DFT results

compound	space group	theory	mass per unit volume [g/cm³]	decomposition energy (negative if stable) [meV atom⁻¹]	atomization energy per atom [eV per atom]	N(E$_{F}$) [per eV per atom]
FePd	Cmmm, no. 65	r²SCAN	9.81	19	4.48	0.67